Simulation summary

We ran r²SCAN on the 121Sb Mössbauer parameters of GdFeSb3 (Pbcm) and found that its mean isomer shift against InSb is -0.42 mm/s.